Calculated properties

crystal; space group; system; functional; strain energy per atom [meV atom⁻¹]; avg. in-plane stress (+ = tension) [GPa]
potassium tetrachloroplumbate(II); C2/m; (001) in-plane biaxial strain of +1.6%, no out-of-plane cell relaxation; DFT (r2SCAN); 1.361; 0.592